crystal, space group, system, theory, ruthenium isomer shift referenced to metallic ruthenium [mm/s], quadrupolar coupling constant at the Ru nucleus [mm/s], ruthenium electric field gradient (Vzz) [×10²¹ V/m²], ruthenium electric field gradient (EFG) asymmetry parameter
monoclinic RuNiP6, C2/m, 99Ru Mössbauer spectrum, DFT-r2SCAN, -0.11, -0.08, -1.09, 0.09
orthorhombic Al10Ru2Sc, Cmcm, 99Ru Mössbauer spectrum, DFT-r2SCAN, -0.32, -0.13, -1.65, 0.49